* Zr2HfN4 [Pnma]: r2SCAN shear modulus 108 GPa, Young's modulus (Y) 272 GPa
* Fe2Co5Si [P4/mmm]: r2SCAN shear modulus 102 GPa, Young's modulus (Y) 262 GPa